DFT results

We ran transition-state theory on optB88-vdW//r²SCAN+rVV10 (no better than guessing on published processes) on the initial uptake of bis(cyclopentadienyl)ruthenium after the inhibitor aniline (100 Pa; a layer with a one-molecule gap in each cell wherever it stays) on bare Ru(0001) versus amorphous SiO2 with 4.1 OH per nm² (precursor at 10 Pa) (remark: r2SCAN+rVV10 missed its lab check on sticking probabilities; first steps on ideal surfaces, not a film's selectivity; one patch of a glass that a learned potential made; the slab has a lower form; this approach missed its lab check on selectivity; uptake on Ru(0001) may be too high) and found that its log10 of the uptake rate ratio of Ru(0001) to SiO2 at 150 °C is 14.4, its log10 of the uptake rate ratio of Ru(0001) to SiO2 at 250 °C is 11.6 and its log10 of the uptake rate ratio of Ru(0001) to SiO2 at 350 °C is 9.7.